Calculated properties

r²SCAN predicts that AgAlSiTe₄ in I4̄, no. 82 has a shear modulus of 18 GPa and a Young's modulus of 46 GPa.